First-principles data

Task: estimate the optB88-vdW//r2SCAN+rVV10 result for the reaction HfCp2Cl2 → Hf(C5H5)Cl2* + C5H5* (with further changes of bonds; HfCp2Cl2 = dichlorobis(cyclopentadienyl)hafnium) on disordered RuO2 layer on Ru(0001), with 3.8 OH per nm² (a model of ruthenium's native oxide) (1.57 nm² cell) (remark: r2SCAN+rVV10 missed its lab check on barriers; a lower path may exist; its electronic state is in doubt; one patch of a glass that a learned potential made; other bonds change too).
Answer: ETS relative to the separated reactants -0.54 eV

Q: What does transition-state theory on rev-vdW-DF2//r2SCAN+rVV10 give for the reaction MoF6 → MoF5* + F* at a full inhibitor layer of 3-hexyne (bound by hexyne → C6H9* + ½ H2; 3.3 per nm²) on clean Mo(110) surface (1.54 nm² slab cell, gas phase at 10 Pa) (remark: not checked against measurements; from a constrained structure, not a true saddle; the adsorbed precursor is ionized, so this holds only at about one per cell; the product can fall back, so it assumes a further step that takes 1 s; the rate leaves out the wait in a deeper state, so may be far too fast; the top may be a constrained point on the way into the layer; with estimated vibrations)?
A: The log10 of the net turnover frequency in s⁻¹ at 250 °C, neglecting competing reactions is 1.3, the log10 of the net turnover frequency in s⁻¹ at 400 °C, neglecting competing reactions is -1.2 and the log10 of the net turnover frequency in s⁻¹ at 550 °C, neglecting competing reactions is -3.2.

Task: estimate the transition-state theory on r2SCAN+rVV10 result for MoO2Cl2 adsorbed on a full inhibitor layer of butanethiol (bound by BuSH → C4H9S* + ½ H2; 5.7 per nm²) on 0.25 ML O(hcp)/Ru(0001) in the (2×2) phase (1.76 nm² slab cell, gas phase at 10 Pa) (remark: not checked against measurements; with estimated vibrations).
Answer: log10 θ_mol,eq (fractional, non-reactive) at 400 °C -8.8

Task: estimate the transition-state theory on rev-vdW-DF2//r2SCAN+rVV10 result for the reaction O-H* + Ru(cymene)(chd) → O-Ru(cymene)(chd·H)* (Ru(cymene)(chd) = (1,3-cyclohexadiene)(p-cymene)ruthenium) on native oxide of molybdenum, modeled as amorphous MoO3 with 4.1 OH per nm² (1.46 nm² slab cell, gas phase at 10 Pa) (remark: this method missed its lab check on sticking probabilities; a lower path may exist; an upper limit; from a constrained structure, not a true saddle; one patch of a glass that a learned potential made; with estimated vibrations).
Answer: log10 of the surface reaction rate constant relative to the adsorbed state, k in s⁻¹, T = 250 °C 1.6

Task: estimate the transition-state theory on r2SCAN+rVV10 result for tricarbonyl(trimethylenemethane)ruthenium adsorbed on a full inhibitor layer of pentanenitrile (bound by BuCN → C5H8N* + ½ H2; 2.8 per nm²), less one molecule per cell, on clean TiN(100) (1.78 nm² slab cell, gas phase at 10 Pa) (remark: not checked against measurements; with estimated vibrations).
Answer: log10 θ_mol,eq (fractional, non-reactive) at 250 °C -2.0

Q: What does rev-vdW-DF2//r2SCAN+rVV10 give for tetrakis(dimethylamido)hafnium adsorbed on a full inhibitor layer of aniline (bound by aniline → C6H6N* + H*; 1.4 per nm²) on dried amorphous SiO2, with strained, exposed Si and 1.4 free OH per nm² (1.45 nm² cell) (remark: not checked against measurements; one patch of a glass that a learned potential made; the slab has a lower form)?
A: The molecular ΔE_ads (negative for binding) is -1.62 eV.

Task: estimate the r2SCAN+rVV10 result for the reaction Ta(NMe2)5 → Ta(NMe2)4* + NMe2* (Ta(NMe2)5 = pentakis(dimethylamido)tantalum) at a full inhibitor layer of aniline (bound by aniline → C6H6N* + ½ H2; 2.7 per nm²), less one molecule per cell, on clean W(110) surface (A = 1.48 nm² per cell) (remark: not checked against measurements).
Answer: ETS relative to the separated reactants 0.79 eV, reaction barrier from the adsorbed state 1.92 eV and TS energy on the inhibited surface relative to that on the uninhibited surface, each at its best site 3.34 eV

Task: estimate the transition-state theory on rev-vdW-DF2//r2SCAN+rVV10 (no better than guessing on published processes) result for the initial uptake of bis(acetylacetonato)dioxomolybdenum with no inhibitor on adsorbate-free Ru(0001) against non-crystalline Si3N4 with 4.3 NH2 and 4.3 NH per square nanometre (precursor pressure at the surface 10 Pa) (remark: this method missed its lab check on sticking probabilities; first steps on ideal surfaces, not a film's selectivity; one patch of a glass that a learned potential made; the slab has a lower form; this approach missed its lab check on selectivity; uptake on Ru(0001) may be too high; uptake on Si3N4 may be too low).
Answer: log10(R_Ru(0001)/R_Si3N4) for uptake at 150 °C 3.0, log10(R_Ru(0001)/R_Si3N4) for uptake at 250 °C 3.8 and log10(R_Ru(0001)/R_Si3N4) for uptake at 350 °C 4.2

Task: estimate the transition-state theory on r2SCAN+rVV10 result for the reaction MoCl5 → MoCl4* + Cl* at a full inhibitor layer of aniline (bound by aniline → C6H6N* + ½ H2; 3.0 per nm²), less one molecule per cell, on clean Rh(111) surface (0.99 nm² slab cell, gas phase at 10 Pa) (remark: not checked against measurements; other bonds change too; r2SCAN+rVV10's magnetism here may be an artefact; the inhibitors move aside, over an unknown barrier; with estimated vibrations).
Answer: log10 of the prefactor of the reaction from the adsorbed state in s⁻¹ at 400 °C 13.2 and log10 of the surface reaction rate constant relative to the adsorbed state, k in s⁻¹, T = 400 °C 12.8

Q: What does transition-state theory on HSE06-D3(BJ)//r2SCAN+rVV10 give for the reaction Ru(acac)2(CO)2 → Ru(acac)2(CO)* + CO (Ru(acac)2(CO)2 = bis(acetylacetonato)dicarbonylruthenium) on non-crystalline Al2O3 with 7.2 surface OH groups per square nanometer (2.22 nm² slab cell, gas phase at 10 Pa) (remark: r2SCAN+rVV10 missed its lab check on sticking probabilities; a higher saddle may lie on the way; an unconfirmed saddle; an upper limit; one patch of a glass that a learned potential made; the slab has a lower form; with estimated vibrations)?
A: The log10 of the net turnover frequency in s⁻¹ at 150 °C, neglecting competing reactions is -8.9, the log10 of the net turnover frequency in s⁻¹ at 250 °C, neglecting competing reactions is -7.2, the log10 of the net turnover frequency in s⁻¹ at 350 °C, neglecting competing reactions is -6.6 and the log10 of the net turnover frequency in s⁻¹ at 450 °C, neglecting competing reactions is -6.1.

Task: estimate the transition-state theory on optB88-vdW//r2SCAN+rVV10 result for the reaction Ru(CO)3(chd·H)* + H2 → Ru(CO)2(chd·H)(H2)* + CO on amorphous TiO2 with 4.1 OH per nm², carrying the product of O-H* + Ru(chd)(CO)3 → O-Ru(CO)3(chd·H)* (1.46 nm² slab cell, gas phase at 10 Pa) (remark: not checked against measurements; a lower path may exist; one patch of a glass that a learned potential made; the ligand could probably leave far faster unaided; with estimated vibrations).
Answer: log10 of the net turnover frequency in s⁻¹ at 150 °C, neglecting competing reactions -12.9, log10 of the net turnover frequency in s⁻¹ at 250 °C, neglecting competing reactions -9.8, log10 of the net turnover frequency in s⁻¹ at 350 °C, neglecting competing reactions -7.7 and log10 of the net turnover frequency in s⁻¹ at 450 °C, neglecting competing reactions -6.2

Task: estimate the optB88-vdW//r2SCAN+rVV10 result for the reaction Hf(NMe2)4 → C8H23HfN4* + H* (by C-H scission; Hf(NMe2)4 = tetrakis(dimethylamido)hafnium) at a full inhibitor layer of butanethiol (bound by BuSH → C4H9S* + H*; 3.6 per nm²) on clean (111) face of CoSi2 exposing a Si-Co-Si triple layer (A = 1.10 nm² per cell) (remark: not checked against measurements; from a constrained structure, not a true saddle).
Answer: ETS relative to the separated reactants 1.02 eV, reaction barrier from the adsorbed state 2.14 eV and TS energy on the inhibited surface relative to that on the uninhibited surface, each at its best site 2.80 eV

Task: estimate the transition-state theory on r2SCAN+rVV10 result for (cyclopentadienyl)tris(dimethylamido)hafnium adsorbed on a full inhibitor layer of 1-hexyne (bound by BuCCH + OH* → C6H9* + H2O; 5.0 per nm²) on non-crystalline HfO2 with 6.7 surface OH groups per square nanometer (1.19 nm² slab cell, gas phase at 10 Pa) (remark: not checked against measurements; one patch of a glass that a learned potential made; with estimated vibrations).
Answer: log10 θ_mol,eq (fractional, non-reactive) at 250 °C -8.3

Task: estimate the transition-state theory on ωB97M-V//r2SCAN+rVV10 result for the reaction Si-H* + Hf(NEtMe)4 → Si-NEtMe* + HfH(NEtMe)3 (Hf(NEtMe)4 = tetrakis(ethylmethylamido)hafnium) on H-terminated Si0.5Ge0.5(100)-(2×1) (one H per dimer atom) (1.22 nm² slab cell, gas phase at 10 Pa) (remark: r2SCAN+rVV10 missed its lab check on sticking probabilities; a lower path may exist; crowded by its periodic images; one random arrangement of the alloy; with estimated vibrations).
Answer: log10 of the net turnover frequency in s⁻¹ at 150 °C, neglecting competing reactions -3.5, log10 of the net turnover frequency in s⁻¹ at 250 °C, neglecting competing reactions -3.3, log10 of the net turnover frequency in s⁻¹ at 350 °C, neglecting competing reactions -3.2 and log10 of the net turnover frequency in s⁻¹ at 450 °C, neglecting competing reactions -3.1

Task: estimate the transition-state theory on HSE06-D3(BJ)//r2SCAN+rVV10 result for the reaction C4H9O3P* + H* → C4H10 + O3P* at a full inhibitor layer of butylphosphonic acid (bound by BuPO3H2 → PC4H10O3* + H*; 2.8 per nm²) on native oxide of Co metal (wurtzite CoO(0001) model, 5.7 bridging OH groups per nm²) (A = 1.40 nm² per cell) (remark: r2SCAN+rVV10 missed its lab check on layers' densities and losses; other bonds change too).
Answer: Arrhenius activation energy in the forward direction at 250 °C 3.01 eV and common logarithm of the forward-reaction rate coefficient in s⁻¹ at 250 °C -15.1

Task: estimate the optB88-vdW//r2SCAN+rVV10 result for the reaction [C6H6N]* + Si2Cl6 → Cl* + [C6H6N]Si(SiCl3)Cl2 at a full inhibitor layer of aniline (bound by aniline → C6H6N* + ½ H2; 5.4 per nm²) on bare Cu(111) (1.48 nm² cell) (remark: not checked against measurements; a surface atom is drawn up, over an unknown barrier).
Answer: reaction energy to the adsorbed products, relative to the separated reactants -0.57 eV and reaction energy from the separated reactants to the separated products 0.52 eV

Task: estimate the transition-state theory on HSE06-D3(BJ)//r2SCAN+rVV10 result for MoOCl4 adsorbed on Ge(100)-(2×1) with two H per dimer, one on each dimer atom (A = 1.28 nm² per cell) (remark: not checked against measurements; an electron probably moves on adsorption; its electronic state is in doubt).
Answer: Arrhenius Ea for molecular desorption at 250 °C 1.08 eV, 150 °C rate constant for desorption as the intact molecule, as log10(k/s⁻¹) 3.3, 250 °C rate constant for desorption as the intact molecule, as log10(k/s⁻¹) 5.8, 350 °C rate constant for desorption as the intact molecule, as log10(k/s⁻¹) 7.5 and 450 °C rate constant for desorption as the intact molecule, as log10(k/s⁻¹) 8.6

Q: What does rev-vdW-DF2//r2SCAN+rVV10 give for the reaction Si-H* + Ru(tmm)(CO)3 → Si-Ru(CO)3(tmm·H)* (Ru(tmm)(CO)3 = tricarbonyl(trimethylenemethane)ruthenium) at a full inhibitor layer of (dimethylamino)trimethylsilane (bound by SiMe3(NMe2) + H* → SiC3H9* + C2H7N; 3.4 per nm²), less one molecule per cell, on Si(100)-(2×1), with one OH and one H on each dimer, and every OH on the same side of the row (1.18 nm² cell) (remark: not checked against measurements)?
A: The reaction energy to the adsorbed products, relative to the separated reactants is 1.03 eV.

Q: What does transition-state theory on optB88-vdW//r2SCAN+rVV10 give for the reaction Ru(EtCp)(dmpd) → Ru(EtCp)* + dmpd* (Ru(EtCp)(dmpd) = (2,4-dimethylpentadienyl)(ethylcyclopentadienyl)ruthenium) on bare cubic TaN(100), distorted (1.54 nm² cell, gas at 10 Pa) (remark: r2SCAN+rVV10 missed its lab check on sticking probabilities; a higher saddle may lie on the way; a structure isn't fully relaxed; an unconfirmed saddle; crowded by its periodic images; its electronic state is in doubt; the adsorbed molecule has a nearly broken bond; the ideal slab's distortion is peculiar to this cell; with estimated vibrations)?
A: The log10 of the net turnover frequency in s⁻¹ at 150 °C, neglecting competing reactions is -8.4, the log10 of the net turnover frequency in s⁻¹ at 250 °C, neglecting competing reactions is -4.2, the log10 of the net turnover frequency in s⁻¹ at 350 °C, neglecting competing reactions is -1.4 and the log10 of the net turnover frequency in s⁻¹ at 450 °C, neglecting competing reactions is 0.6.

Task: estimate the RPBE//r2SCAN+rVV10 result for the reaction Ru(tmm)(CO)3 → Ru(tmm)(CO)2* + CO* (Ru(tmm)(CO)3 = tricarbonyl(trimethylenemethane)ruthenium) on clean TiC(100) (A = 1.21 nm² per cell) (remark: r2SCAN+rVV10 missed its lab check on barriers; a lower, reacted state exists).
Answer: reaction barrier from the adsorbed state 0.89 eV

Task: estimate the transition-state theory on r2SCAN+rVV10 result for the reaction C3H9OSi* + H* → C3H10OSi at a full inhibitor layer of (dimethylamino)trimethylsilane (bound by SiMe3(NMe2) + H* → SiC3H9* + C2H7N; 2.8 per nm²) on ZnO(0001) (wurtzite, hydroxylated, bridging OH 5.6/nm²) (A = 1.44 nm² per cell) (remark: this method missed its lab check on layers' densities and losses; the polar slab has an unscreened field).
Answer: activation energy from the local Arrhenius slope for gaseous product desorption at 250 °C 1.50 eV, log10 of the pre-exponential of the product desorption step in s⁻¹ at 250 °C 18.2 and lg(k_des/s⁻¹) for gaseous product desorption, T = 250 °C 3.8